We ran LAK on the neutral point defect Vac_{Pt} in cubic Ta6PtSn (Pm-3) (32 atoms per supercell) and found that its average DOS within approximately ±0.4 eV of the Fermi level is 0.968 states/eV per atom. When rhombohedral MgAg4Al2 (R-3m) is calculated with EAM (force field) (remark: doubtful: it relaxed to a cell whose proportions differ from the given one's by over 8%), the lowest zone-center optical phonon frequency (negative if imaginary) is 74.87 cm-1. We ran r2SCAN on Ru2CoNiAl4 (Cmmm) and found that its average DOS within approximately ±0.4 eV of the Fermi level is 0.308 states/eV per atom and its mixing energy relative to RuCoAl2 and RuNiAl2 in the P4/mmm structure is -7.739 meV/atom. When monoclinic Y8Co3IrPd2 (Pm) is calculated with HSE06, the formation enthalpy is -0.37 eV/atom. When Sn substituting for As (site 5 of 5) in GaAl5As5Sb (Pm) (1 in 20) is calculated with LDA (remark: doubtful: it includes the strain energy of another functional's geometry), the substitution energy E_sub is 2.10 eV. We ran r2SCAN on the (110) surface of Au2CuSn3 (Cmcm) (8.3 Å film) and found that its workfunction is 4.47 eV. We ran r2SCAN on monoclinic Co2Ti3Ge4 (C2/m) and found that its a-axis length is 9.909 Å, its unit-cell parameter b is 3.856 Å, its lattice parameter c is 7.385 Å, its density ρ is 6.974 g/cc, its average nearest-neighbor distance is 2.390 Å and its β angle of the conventional unit cell is 111.3 degrees. We ran HISS on a (100) film of RuAl8 (about 13 Å thick ({110} on the underlying cubic axes), with Co for the outermost Al) and found that its computed E_gap is 0.00 eV. We ran PET-MAD-S 1.6 (machine-learned potential) on the (11-20) surface of YSeF (P63/mmc) (3.9 Å film) and found that its surface energy γ is 0.38 J m⁻². When a (10-10)-oriented surface of hexagonal LaCoZn (P-62m) (18.2 Å thick film) is calculated with r2SCAN, the surface energy γ is 1.12 J m⁻². We ran r2SCAN on a (10-10)-oriented surface of hexagonal Zr6VGa2 (P-62m) (6.5 Å thick film) and found that its workfunction is 3.41 eV. We ran OFR2 on the neutral point defect Vac_{O} (site 1 of 8) in monoclinic HfTi3O8 (Cm) (36 atoms per supercell) (remark: doubtful: the moment doesn't fit the electron count, so bands are partly filled on this k-mesh) and found that its total spin magnetic moment of the cell is 0.730 μ_B and its maximum local spin moment is 0.220 μ_B.